When one adsorbed Mn atom on a (111)-oriented Ag substrate compressed by 1.5% along both in-plane directions is calculated with transition-state theory on r2SCAN+rVV10 (remark: not checked against measurements; only a scale, as the barrier is under 3 kT), the jump rate per path along the easiest diffusion direction at 25 °C is 2.8e+11 s⁻¹, the jump rate per path along the easiest diffusion direction at 100 °C is 4e+11 s⁻¹, the jump rate per path along the easiest diffusion direction at 250 °C is 5.9e+11 s⁻¹ and the jump rate per path along the easiest diffusion direction at 400 °C is 7.3e+11 s⁻¹.
When one adsorbed Ag atom on a (111)-oriented Ir substrate compressed by 3% along both in-plane directions is calculated with transition-state theory on r2SCAN+rVV10 (remark: not checked against measurements), the jump rate per path along the easiest diffusion direction at 25 °C is 3.2e+10 s⁻¹.
We ran transition-state theory on PBEsol on one adsorbed Mn atom on a (111)-oriented Rh substrate compressed by 1.5% along both in-plane directions (remark: not checked against measurements; only a scale, as the barrier is under 3 kT) and found that its jump rate per path along the easiest diffusion direction at 250 °C is 1.3e+11 s⁻¹ and its jump rate per path along the easiest diffusion direction at 400 °C is 2.4e+11 s⁻¹.
We ran transition-state theory on PBEsol with r2SCAN+rVV10's prefactor on a single Ag adatom on Mo(110) under 1.5% of biaxial tension (remark: not checked against measurements) and found that its jump rate per path along the easiest diffusion direction at 25 °C is 3.1e+08 s⁻¹, its jump rate per path along the easiest diffusion direction at 100 °C is 1.4e+09 s⁻¹, its jump rate per path along the easiest diffusion direction at 250 °C is 8.2e+09 s⁻¹ and its jump rate per path along the easiest diffusion direction at 400 °C is 2.1e+10 s⁻¹.